DFT results

When La2AuP2O in C2/m (r2SCAN structure, axes b < c < a) is calculated with GGA-PBEsol (remark: its Fermi surface is small, so slight doping could change this greatly; it has a gap, or nearly one, in some functional, so may be no metal), the mean Fermi velocity vF is 3.30 ×10⁵ m/s. When the dissociation of adsorbed Ti(NH3)F2 into adsorbed Ti(NH3)F and F on the N/Ti-terminated TiN(100) surface is calculated with RPBE//rev-vdW-DF2 (remark: this method puts whole depositions too far uphill), the reaction energy relative to isolated adsorbed species, without coadsorbate interactions is 1.31 eV. When the reaction O-AlEt2* + H2O → O-AlEt(OH)* + C2H6 (co-reactant's ligand exchange; following O-H* + AlEt3 → O-AlEt2* + C2H6; the grafted Al is bonded to one O and one OH of the surface) on amorphous InGaZnO4 with 6.9 OH per nm² (1.16 nm² cell) is calculated with transition-state theory on rev-vdW-DF2//r2SCAN+rVV10 (remark: r2SCAN+rVV10 missed its lab check on barriers; one patch of a glass that a learned potential made; the reference surface relaxed to a lower form), the log10 r (r in s⁻¹ per free site), from the gas phase at 1 Torr and 100 °C is 1.0, the log10 r (r in s⁻¹ per free site), from the gas phase at 1 Torr and 200 °C is 1.1, the log10 r (r in s⁻¹ per free site), from the gas phase at 1 Torr and 300 °C is 1.1, the log10 r (r in s⁻¹ per free site), from the gas phase at 1 Torr and 400 °C is 1.1, the log10(k/s⁻¹) from the adsorbed state at 100 °C is 3.9 and the log10(k/s⁻¹) from the adsorbed state at 200 °C is 5.7. We ran r²SCAN on the C-C pair (C_O–C_O) in hafnium oxide in Pca21 (in its lowest form at each charge) (remark: the supercell may bias an open shell's anisotropy; not checked against measurements) and found that its lowest principal value of the defect elastic dipole, q = +1, Fermi energy at the valence-band maximum (expansion positive) is -3.2 eV, its intermediate principal component of the defect elastic dipole in charge state +1, Fermi energy at the valence-band maximum, positive for a defect that expands the host is 10.9 eV and its elastic dipole tensor, max. principal value (q = +1, EF at VBM, > 0 for expansion) is 23.1 eV. We ran rev-vdW-DF2 on Al–amidinate cleavage in adsorbed [MeC(NMe)2]AlI yielding surface-bound AlI and MeC(NMe)2 fragments on Al/Co-terminated CoAl(110) (Me-amd: N,N'-dimethylacetamidinate) (remark: this method missed its lab check; a bond is so stretched that an adsorbate may be little more than its pieces; the barrier may be far too high, as the path may not begin at the reactant's lowest pose) and found that its barrier height from the adsorbed reactant to the transition state is 0.95 eV. We ran harmonic transition-state theory on rev-vdW-DF2 on the reaction cyclo[C(C(C)(CH2))CHCHC(CO)CHCH]* → cyclo[C(CC)CHCHC(CO)CHCH]* + CH2* on Ru(10-11) (remark: this method missed its lab check on barriers) and found that its log10 of the rate constant of the forward reaction in s⁻¹ at 200 °C is 3.8, its log10 of the rate constant of the forward reaction in s⁻¹ at 300 °C is 5.5, its log10 of the rate constant of the forward reaction in s⁻¹ at 400 °C is 6.7 and its log10(k_rev/s⁻¹) at 300 °C, per site at unit coverages is 5.3. We ran a mean-field microkinetic model on RPBE//rev-vdW-DF2 (worse than guessing on published processes) on thermal ALD of Ir on Ir(111) from Ir(Me-amd)(CO)2, then AlH3(N(CH3)3) (doses: 10 Pa for 2 s then 100 Pa for 10 s, with 5 s purges, Me-amd: N,N'-dimethylacetamidinate) (remark: this model missed its lab check; the model has no sink for the precursor's carbon, so any that stays limits growth; unlimited, CVD-like growth from an endless supply of gas, off the film's composition, with solid AlN favoured; the co-reactant alone keeps depositing its own metal) and found that its net growth per cycle (GPC) of Ir at 200 °C is 0.41 atoms/nm². We ran r2SCAN ΔSCF on the H-Ga pair (H_i–Ga_Si) in alpha-quartz silica in P3221 (charge 0, atom: O with 1 H at 0.98 Å, 1 Si at 1.68 Å and 1 Ga at 1.99 Å, 1.0 Å from the defect) (remark: such values missed their lab check) and found that its O 1s BE shift vs. pristine crystal is 1.75 eV, its initial-state component of the oxygen 1s XPS chemical shift, referenced to the defect-free host is 1.72 eV and its final-state contribution to the O 1s core-level shift relative to the perfect crystal is 0.03 eV. When a surface O atom (bonded to H and Zr; accepting an H bond from O; 0.8 Å above the adsorbate-free surface's top heavy atom) beside intact adsorbed EtOH on surface-hydroxylated m-ZrO2(-111) (4.5 OH_br/nm²) (coverage 0.75 per nm²) is calculated with HSE06 ΔSCF on r2SCAN+rVV10 geometries (remark: its lab check passed, but had no case like this; a bond of the surface opens), the O 1s core-electron binding energy (CEBE) from the adsorbate-free substrate's vacuum level on a scale anchored to one measured line is 535.77 eV and the oxygen 1s core-electron binding energy shift (ΔCEBE) from the same level in the substrate is 1.13 eV. When the gas-phase dissociative electron attachment e⁻ + SiHFBrI → SiFBrI⁻ + H is calculated with r2SCAN-D4//ωB97X-D3(BJ) (remark: not checked against measurements), the thermochemical threshold at 0 K is 0.75 eV. We ran HSE on vacancy-mediated O diffusion on the F sublattice in calcium fluoride in Fm-3m (path: the lowest for long-range travel, charge 0) (remark: not checked against measurements) and found that its diffusion energy barrier is 1.04 eV, its activation volume for migration (positive when the barrier increases with pressure) is 0.9 Å3, its minimum ∂Em/∂ε_biax over orientations, (001) plane, tensile strain positive is -79 meV/%, its strain derivative of the migration barrier for biaxial strain in the (001) plane (tensile positive), maximum over orientations is 29 meV/%, its min. dE_m/dε over orientations (uniaxial stress ∥ [110], tensile ε > 0) is -44 meV/% and its maximum strain derivative of the migration barrier over orientations, uniaxial stress along [110] (tensile strain positive) is 8 meV/%. We ran LAK on r2SCAN geometries on an O atom (bonded to 1 In, 1 Ga and 2 Zn at 1.93 to 2.13 Å) in In-Ga-Zn oxide (amorphous, 4:1:1 metal atomic ratio) (defect-free, quenched sample 4) (remark: such values missed their lab check; a learned potential made the glass) and found that its ¹⁷O quadrupole coupling constant (C_Q) is 2.28 MHz.